Within PBEsol on r2SCAN+rVV10 geometries, a free-standing rutile (P42/mnm) TiO2(110) slab with 6 cation layers (2×1 cell with bare faces: 2 Al substituted for Ti, 1 V_O, 38 Å² cell, dopant layer = 2nd cation layer from the surface) (remark: the same calculation in r2SCAN+rVV10 missed its lab check) is found to have a segregation energy from the film's middle (negative if favorable) of 0.034 eV per Al. Within RPBE, Zn_6 on W(110)-(2×1)-O (0.5 ML, threefold hollow sites) (most stable structure located, not reacted with the substrate) (remark: the same calculation in r2SCAN+rVV10 missed its lab check; a larger cell may hold a lower, longer shape; the flat form isn't level) is found to have a binding energy per atom against isolated adatoms (positive if bound) of 0.15 eV, an energy to detach one atom as an isolated adatom of 0.11 eV, an energy per atom relative to the bulk metal of 0.23 eV, a binding energy per atom against free atoms (positive if bound) of 0.51 eV, an energy to split into adsorbed clusters of 4 and 2 atoms of 0.12 eV and an energy to split into adsorbed clusters of 3 and 3 atoms of -0.17 eV.